DFT results

DFT-r2SCAN gives v_Ge-H_i in alpha-quartz GeO2 (charge -1, C1 symmetry, local vibrational mode: the 4th highest of 5, in a phonon gap) a share of the mode's kinetic energy (on the defect's O) of 0.62, a share of the mode's kinetic energy (on an O 1.47 Å from the defect's O) of 0.20, a share of the mode's kinetic energy (on a Ge 1.81 Å from the defect's O) of 0.10 and an angle of the motion from the c axis (for the defect's O) of 60 degrees.
DFT-r2SCAN gives Al_Ga-N_i in wurtzite GaN (charge 0, C1 symmetry, local vibrational mode: the 2nd highest of 6, shared by the defect's Al and N) a share of the mode's kinetic energy (on the defect's N) of 0.64, a share of the mode's kinetic energy (on the defect's Al) of 0.17, a share of the mode's kinetic energy (on an N 1.37 Å from the defect's N) of 0.10, a share of the mode's kinetic energy (on a Ga 1.86 Å from the defect's N) of 0.02 and an angle of the motion from the c axis (for the defect's N) of 18 degrees.
DFT-r2SCAN gives As on Si's site next to interstitial N in 4H-SiC (space group P63mc) (4H polytype, charge +1, C1 symmetry, local vibrational mode: the highest of 4, mainly a stretch of C-N) a share of the mode's kinetic energy (on a C 1.35 Å from the defect's N) of 0.53, a share of the mode's kinetic energy (on the defect's N) of 0.46 and an angle of the motion from the c axis (for the defect's N) of 56 degrees.
DFT-r2SCAN gives C_O-Sc_Hf in m-HfO2 (charge +1, at a 3-fold site of O, C1 symmetry, local vibrational mode: the only one, mainly a stretch of O-C) (remark: the ground state's spin is unsure) a share of the mode's kinetic energy (on the defect's C) of 0.61 and a share of the mode's kinetic energy (on an O 1.32 Å from the defect's C) of 0.38.
DFT-r2SCAN gives v_W-H_i in 2H-WS2 (2H polytype, at the measured lattice, charge -1, Cs symmetry, local vibrational mode: the highest of 3, mainly a stretch of S-H) (remark: the ground state's spin is unsure) a share of the mode's kinetic energy (on the defect's H) of 0.97, a share of the mode's kinetic energy (on an S 1.35 Å from the defect's H) of 0.03 and an angle of the motion from the c axis (for the defect's H) of 42 degrees.
DFT-r2SCAN predicts that Mg_In-P_In in zinc-blende InP (space group F-43m) (charge +1, Cs symmetry, local vibrational mode: the 9th highest of 12 found about its light atoms, in a phonon gap) (remark: further local modes may be missing) has a share of the mode's kinetic energy (on the defect's Mg) of 0.27, a share of the mode's kinetic energy (on a P 2.50 Å from the defect's Mg, the higher in share of 2 such) of 0.12, a share of the mode's kinetic energy (on a P 2.50 Å from the defect's Mg, the lower in share of 2 such) of 0.09, a share of the mode's kinetic energy (on a nearby In, the highest in share of 3 such) of 0.09, a share of the mode's kinetic energy (on a nearby In, the 2nd highest in share of 3 such) of 0.07 and a share of the mode's kinetic energy (on a nearby In, the 3rd highest in share of 3 such) of 0.06.
DFT-r2SCAN predicts that Si on La's site next to a vacancy of La in hexagonal La2O3 (space group P-3m1) (charge -2, C1 but nearly Cs symmetry, local vibrational mode: the 5th highest of 5, mostly of atoms other than the defect's Si) (remark: may lie within the host's longitudinal optical band) has a share of the mode's kinetic energy (on an O 1.65 Å from the defect's Si) of 0.40, a share of the mode's kinetic energy (on an O 1.67 Å from the defect's Si, the higher in share of 2 such) of 0.09, a share of the mode's kinetic energy (on an O 1.67 Å from the defect's Si, the lower in share of 2 such) of 0.08, a share of the mode's kinetic energy (on the defect's Si) of 0.08 and a share of the mode's kinetic energy (on an O 1.64 Å from the defect's Si) of 0.06.
DFT-r2SCAN gives Si_Al-N_i in wurtzite AlN (space group P6_3mc) (charge 0, Cs symmetry, local vibrational mode: the 2nd highest of 2) (remark: may lie within the host's longitudinal optical band) a share of the mode's kinetic energy (on an N 1.48 Å from the defect's N) of 0.32, a share of the mode's kinetic energy (on the defect's N) of 0.23, a share of the mode's kinetic energy (on the defect's Si) of 0.15 and an angle of the motion from the c axis (for the defect's N) of 39 degrees.